## trigonal NbMoS3Se in P3m1, +0.75% uniaxial strain parallel to [11-20]
GFN1-xTB (tight binding) results
remark: doubtful: it relaxed to a cell whose proportions differ from the given one's by over 8%
theoretical band-gap energy: 0.0 eV

## rhombohedral HfCoNiSi3 in R3m, at 2 GPa
HSE06 results
theoretical band-gap energy: 0.0 eV

## tetragonal ordered In0.5Ga0.5Te in P4/mmm, at 1.5 GPa
HSE06 results
theoretical band-gap energy: 0.0 eV

## chalcopyrite ZnGeSb2 in I-42d, +1.5% (001) biaxial strain
r2SCAN results
theoretical band-gap energy: 0.0 eV

## tetragonal CrRh2Sn in I4/mmm
HSE06 results
theoretical band-gap energy: 0.0 eV

## tetragonal ScCoFeGe2 in I-4m2, -1.5% (001) biaxial strain
HSE06 results
theoretical band-gap energy: 0.0 eV

## ZrSn3S6Se2 in R-3m
r2SCAN results
theoretical band-gap energy: 0.8 eV

## cubic ordered Mg2Sn0.75Ge0.25 in Pm-3m
HSE06 results
theoretical band-gap energy: 0.4 eV